A struck C lattice atom in SiC [P6<sub>3</sub>mc, no. 186] (4H polytype, on one of the polytype's inequivalent sites, bonded to 4 Si, 192-atom cell at 0 K, kicked along [0.01 0.04 -0.05 1], 69° from pointing at a bonded neighbour, on a line that passes 0.1 Å from the Si atom 3.1 Å ahead, one trajectory after a recoil of 67.5 eV) was studied in PBEsol on r2SCAN geometries (remark: not checked against measurements), where its excess potential energy ΔE<sub>pot</sub> over the pristine lattice at the trajectory's highest-energy snapshot equals 47.70 eV.

Within r2SCAN molecular dynamics, a recoiling Ga atom in GaN [P63mc] (wurtzite structure, bonded to 4 N, 192-atom cell at 0 K, kicked about 3° off [11-20], 33° from pointing at a bonded neighbour, on a line that passes 0.2 Å from the Ga atom 3.2 Å ahead, one trajectory after a recoil of 74 eV) (remark: the pseudopotentials are a few % off in the closest collision) is found to have an excess potential energy over the defect-free crystal at t = 5.51 fs of 7.09 eV, an excess potential energy over the defect-free crystal at t = 7.94 fs of 10.46 eV, an excess potential energy over the defect-free crystal at t = 11.37 fs of 14.47 eV, an excess potential energy over the defect-free crystal at t = 17.04 fs of 35.25 eV, an excess potential energy over the defect-free crystal at t = 25.77 fs of 26.12 eV and an excess potential energy over the defect-free crystal at t = 38.92 fs of 40.61 eV.

Within r2SCAN molecular dynamics, a struck N lattice atom in BN [F-43m, no. 216] (bonded to 4 B, 184-atom cell at 0 K, kicked about 3° off [-1-1-1], 3° from pointing at a bonded neighbour, on a line that passes 0.1 Å from the B atom 1.6 Å ahead, one trajectory after a recoil of 97.2 eV) is found to have an excess potential energy over the defect-free crystal at t = 25.89 fs of 56.26 eV, an excess potential energy over the defect-free crystal at t = 38.9 fs of 65.45 eV, an excess potential energy over the defect-free crystal at t = 58.43 fs of 56.24 eV, an excess potential energy over the defect-free crystal at t = 86.86 fs of 47.39 eV, an excess potential energy over the defect-free crystal at t = 129.97 fs of 42.76 eV and an excess potential energy over the defect-free crystal at t = 196.2 fs of 34.14 eV.

A struck Al lattice atom in AlAs [F-43m, no. 216] (bonded to 4 As, 144-atom cell at 0 K, kicked about 3° off [100], 53° from pointing at a bonded neighbour, on a line that passes 1.8 Å from the As atom 4.3 Å ahead, one trajectory after a recoil of 24.8 eV) was studied in HSE06 on r2SCAN geometries (remark: not checked against measurements), where its excess potential energy ΔE<sub>pot</sub> over the pristine lattice at the trajectory's highest-energy snapshot equals 17.57 eV.